Computed values

| Crystal | Symmetry | Case | Theory | Remark | Result |
|---|---|---|---|---|---|
| the aqueous conversion of [RuO(HO2)(O2)(OH)(H2O)] (trigonal bipyramidal, triplet, ligand bound by 2 O, protonated at O) to [RuO(HO2)2(OH)2] (trigonal bipyramidal, singlet, ligand bound by 2 O, protonated at O ×2) | - | balanced by liquid water; ligand, in any protonation state: peroxide | LC-ωPBE-D3(BJ)/SMD//B3LYP-D4 with no outer waters | not checked against measurements; a ligand is largely a radical, so the oxidation state is only formal | standard Gibbs energy change at 25 °C 43.6 kJ/mol |
| amorphous Si3N4 with 4.3 NH2 and 4.3 NH per nm² | - | reaction N-H* + RuCpEt(CO)2 → N-Ru(C5H5)(CO)2* + C2H6 (RuCpEt(CO)2 = dicarbonyl(cyclopentadienyl)(ethyl)ruthenium), 1.16 nm² cell | ωB97M-V//r²SCAN+rVV10 | not checked against measurements; its edge-sharing tetrahedra may be unusually reactive; one patch of a glass that a learned potential made; the slab has a lower form | reaction energy (from the separated reactants to the adsorbed products) 0.90 eV; reaction energy (from the separated reactants to the separated products) 1.34 eV; reaction energy (from the separated reactants to the separated products, with the surface annealed) 0.83 eV; desorption energy of the gaseous product 0.44 eV |
| amorphous multicomponent oxide with In, Ga and Zn cations in a mole ratio of 3:1:1 | - | Zn atom (bonded to 4 O; 3.74 Å from the defect) at interstitial H (charge -1; as a hydroxyl; nearest metals In at 2.6 Å, In at 2.6 Å, In at 3.2 Å, Ga at 3.3 Å and Zn at 3.7 Å) | r2SCAN | not checked against measurements; a learned potential made the glass; metals trap two of the electrons, and in HSE06 such forms are almost never as stable as charge +1; without the cell's charged background, about 0.2 eV higher per unit of positive charge; with the core hole its sign may differ | initial-state Zn 1s binding-energy shift (relative to its element's mean in the defect-free film) -0.37 eV; initial-state Zn 1s binding-energy shift (relative to the same atom without the defect) 0.07 eV |
| wz-AlN with a cation-site Er concentration of 4.17% | - | zero stress, single Al$_{46}$Er$_2$N$_{48}$ SQS, monodomain state | LDA | not checked against measurements | piezoelectric constant e33 1.72 C/m²; piezoelectric constant e31 -0.68 C/m²; piezoelectric constant e15 -0.38 C/m²; piezoelectric constant e31,f of a clamped film -1.27 C/m² |
| surface step Ta(CH$_3$)$_3$Cl$_2$* + H* ⟶ Ta(CH$_3$)$_2$Cl$_2$* + CH$_4$* on Al$_3$Ta(110) terminated by Al | - | - | rev-vdW-DF2 | this method puts whole depositions too far uphill; an adsorbed state has a lower form, perhaps behind a barrier | reaction energy (each species adsorbed separately) -2.41 eV |
| amorphous ternary oxide containing gallium and zinc in a mole ratio of 1 to 2 | - | H atom (neighbours Ga at 1.65 Å (which has 3 O), Zn at 1.95 Å (3 O), Zn at 2.25 Å (3 O); nearest O at 2.75 and 2.83 Å) at an O vacancy holding one H (charge 0; as H on metal; the missing O was bonded to 1 Ga and 3 Zn; nearest metals Ga at 1.8 Å, Zn at 2.1 Å, Zn at 2.2 Å, Zn at 3.0 Å and Ga at 3.3 Å) | r2SCAN | a learned potential made the glass; this form is never the stable one in HSE06 | net s spin on the atom (in its PAW sphere) 0.004 electrons |
| Ti_Ni substitutional defect in the first atomic layer of the Ni-terminated δ-Ni$_2$Si(100) surface | - | crystal axes b, a, c in order of increasing length | BEEF-vdW on rescaled rev-vdW-DF2 geometries | the same calculation in rev-vdW-DF2 missed its lab check on pure metals | segregation energy (from the like site 4.4 Å deep, negative if this site is favored) -0.04 eV |
| aqueous conversion of [SnCl(OH)(H2O)2] (seesaw, singlet) to [SnCl(OH)] (bent, singlet) | - | H₂O(l) used to balance the equation | r²SCAN-D4/SMD//B3LYP-D4 with no outer waters | not checked against measurements | standard Gibbs energy change at 25 °C 16.1 kJ/mol |
| amorphous SiO2 with 4.1 OH per nm² | - | C atom (in C4H10Al; bonded to 2 H, C and Al; one of 2 alike) of reacted AlEt3 (split into C4H10Al (on O) and C2H5 (on Si)), coverage 0.69 per nm² | PBEsol ΔSCF on r²SCAN+rVV10 geometries | not checked against measurements; one small patch, and a learned potential made the glass; the surface is metastable, as it has a lower form; other products may be lower | core-level C 1s binding-energy shift (relative to C bonded to 2 H, C and Al in gaseous AlEt3) -0.12 eV |
| InGaZnO$_4$ in a low-density amorphous state at 4.75 g/cm³ | - | Ga atom (neighbours O at 1.81, 1.83, 1.86 and 1.94 Å; nearest metal Zn at 2.90 Å; 2.38 Å from the defect) at interstitial H (charge +1; as a hydroxyl; nearest metals Ga at 2.4 Å, Ga at 2.6 Å, Zn at 2.7 Å, Zn at 2.9 Å and In at 3.2 Å) | r²SCAN ΔSCF | not checked against measurements; a learned potential made the glass; without the cell's charged background, about 0.2 eV higher per unit of positive charge | core-level Ga 2p binding-energy shift (relative to its element's mean in the defect-free film) 0.38 eV |
| gas-phase reaction Nb(NtBu)Br3 → Nb(NtBu)Br2 + Br | - | - | a collision-limit estimate on PBE0-D3(BJ) | not checked against measurements | log10 of an upper bound on the high-pressure rate constant in s⁻¹ (200 °C) -23.5; log10 of an upper bound on the high-pressure rate constant in s⁻¹ (300 °C) -16.2; log10 of an upper bound on the high-pressure rate constant in s⁻¹ (400 °C) -11.0 |
| hydrogen–arsenic neutral-atom pair in isolation | - | lowest electronic state found, classical scattering, repulsive part of the potential, H projectile on a stationary As target, lab-frame energy | scalar-relativistic r²SCAN | not checked against measurements | nuclear stopping cross section (at 101 eV) 2.34 eV Å²; nuclear stopping cross section (at 304 eV) 3.04 eV Å²; nuclear stopping cross section (at 1013 eV) 3.59 eV Å²; nuclear stopping cross section (at 3040 eV) 3.40 eV Å² |
| diamond cubic Si | Fd-3m | Sn on Si's site next to interstitial N, charge -1 | r2SCAN | such values missed their lab check; one k-point can split like atoms by about 0.3 eV; the frozen core may make Si's shifts 10 to 20% too large | initial-state Si 2p binding-energy shift from the perfect crystal (one atom 1.1 Å from the defect's centre) 0.22 eV; initial-state Si 2p binding-energy shift from the perfect crystal (one atom 2.6 Å from the defect's centre) -0.41 eV; initial-state Si 2p binding-energy shift from the perfect crystal (mean over 2 atoms 3.0 Å from the defect's centre) -0.32 eV; initial-state Si 2p binding-energy shift from the perfect crystal (mean over 2 atoms 3.4 Å from the defect's centre) -0.55 eV; initial-state Si 2p binding-energy shift from the perfect crystal (mean over 2 atoms 3.6 Å from the defect's centre) -0.29 eV; initial-state Si 2p binding-energy shift from the perfect crystal (one atom 3.7 Å from the defect's centre) 0.10 eV |
| the reaction cyclo[C(CHCH2)CHCHCHCH]* + O* → cyclo[C(CHCH)CHCHCHCH]* + OH* on Ru(0001) | - | - | rev-vdW-DF2 | - | C-H distance in the transition state (breaking bond) 1.57 Å; H-O distance in the transition state (forming bond) 1.29 Å; magnitude of the transition state's imaginary frequency (rigid slab) 1648 cm-1; net Bader charge on the adsorbate in the transition state -1.31 e; zero-point correction to the forward barrier -0.15 eV |
| GaN | - | gallium-site iridium, overall spin moment 0 μB when the defect charge is +2, 1 μB when it is +1 | HSE06 + one-dimensional multiphonon theory | such values missed their lab check badly, and real capture can be far faster | direct multiphonon capture cross-section at 300 K (hole capture at charge +1) 3e-19 cm²; direct multiphonon capture cross-section at 150 K (hole capture at charge +1) 2.8e-20 cm²; direct multiphonon capture cross-section at 450 K (hole capture at charge +1) 1.4e-18 cm²; direct multiphonon capture coefficient at 300 K (hole capture at charge +1) 3.1e-12 cm³/s; activation energy of the capture cross-section near 300 K (hole capture at charge +1) 0.10 eV |
| gas-phase dissociation iPr-fmd⁺ (rearranged) → (CH3)2CHNCHNC(CH3)2⁺ + H | - | parent molecule: the neutral radical of the N,N'-diisopropylformamidinato ligand | ωB97M-V//ωB97X-D3(BJ) | not checked against measurements | dissociation energy at 0 K 3.88 eV |